First-principles data

SnGe7Si4 (P3m1), neutral Ge vacancy (site 2 of 7), 36-atom cell, from the pure elements
functional: BLYP
remark: doubtful: it includes the strain energy of another functional's geometry
E_f: -0.4 eV